Calculated properties

formula, space group, case, method, result
CuNb2S6, P-1, -, MACE-MPA-0 (machine-learned potential), polycrystalline shear modulus in the Voigt-Reuss-Hill approximation 15.10 GPa; VRH Young's modulus 39.42 GPa; highest Γ-point phonon frequency of the simulation cell 364.5 1/cm; Poisson's ratio (Voigt–Reuss–Hill average) 0.306; polycrystalline longitudinal sound velocity 3.822 km s⁻¹; transverse elastic wave velocity in the polycrystal 2.022 km s⁻¹
YAuSTe, R-3m, -, r2SCAN+D3(BJ), calculated minimum vertical band gap 1.756 eV
RbNa2BiBr6, R3, -, DFT-PBEsol, incompressibility 14 GPa
ordered Ti2Ta0.5Nb0.5Mo3, Cm, -, DFT (r2SCAN), ΔEf -0.13 eV/atom
Ba4Hg2BiAsSb2, Pm, -, DFT (r2SCAN), ΔEf -0.97 eV/atom
Sr2CaRuO6, I4/m, -, DFT-PBEsol, density 5.142 g/cc; a-axis length 5.657 Å; c 8.322 Å; average distance d_avg from Sr to the 12 nearest atoms 2.888 Å
wurtzite gallium nitride, P63mc, -1% biaxial strain in the (10-10) plane, PET-OMat-S (machine-learned potential), strain energy 2.811 meV/atom; mean in-plane stress (negative in compression) -3.856 GPa
RuSF, P3m1, -, hybrid DFT (HSE06), magnetic moment 0.33 μB/atom